Calculated properties

the reaction CH2* + O* → CH* + OH* on Mo(321); rev-vdW-DF2 (remark: this method missed its lab check); activation energy relative to the separately adsorbed reactants: 0.95 eV
*Ru(CH$_2$CHCHCH$_2$) + *O → *Ru(CH$_2$CHCHCH) + *OH on Ru(10$\bar{1}$1); rev-vdW-DF2 (remark: this method missed its lab check); activation energy relative to the separately adsorbed reactants: 1.37 eV